Simulation summary

the reaction Rh(EtCp)(cod)* → Rh(cod)* + (EtCp)* on Rh(111) precovered with 1.3 (EtCp) per nm², 1.57 nm² cell, cod: 1,5-cyclooctadiene
functional: harmonic transition-state theory on r²SCAN+rVV10//rev-vdW-DF2
remark: the same calculation in rev-vdW-DF2 missed its lab check on clean surfaces' barriers; the energy of spin polarization is rev-vdW-DF2's; the path may rise further; only an estimate, as no saddle converged; the slab's lower magnetic state isn't used; may be too fast, as any rise to the separated fragments isn't counted
log10 of the rate constant of the forward reaction in s⁻¹ at 200 °C: 3.6
log10 of the rate constant of the forward reaction in s⁻¹ at 300 °C: 5.1
log10 of the rate constant of the forward reaction in s⁻¹ at 400 °C: 6.2

the reaction Ir(hfac)* + H* → Ir* + Hhfac* on Ir(111), Hhfac: hexafluoroacetylacetone (enol), hfac: hexafluoroacetylacetonate
functional: harmonic transition-state theory on optB88-vdW//rev-vdW-DF2
remark: the same calculation in rev-vdW-DF2 missed its lab check on barriers; only an estimate, as no saddle converged
log10 of the forward rate coefficient in s⁻¹ per surface site at 200 °C, for unit coverages of the reactants: -5.2
log10 of the forward rate coefficient in s⁻¹ per surface site at 300 °C, for unit coverages of the reactants: -2.5
log10 of the forward rate coefficient in s⁻¹ per surface site at 400 °C, for unit coverages of the reactants: -0.5
log10 of the reverse reaction rate per site in s⁻¹ at unit coverages and 300 °C: 4.4